amorphous SiO2 with 1.4 free OH per nm², ligand transfer O* + SOBr2 → O-SOBr* + Br*, which hands Br to a top Si atom (originally bonded to 4 O), 1.45 nm² cell by r2SCAN+rVV10 (remark: one patch of a glass that a learned potential made; the site is in a strained three-membered ring; the surface is metastable, as it has a lower form) => interatomic Br-Si distance in the activated complex (bond made by the reaction) 2.43 Å, interatomic S-O distance in the activated complex (bond made by the reaction) 2.22 Å, sulfur-bromine distance in the transition-state geometry, for the bond that breaks 2.45 Å, lower bound on the barrier's imaginary frequency along the reaction coordinate at the transition state 160 cm⁻¹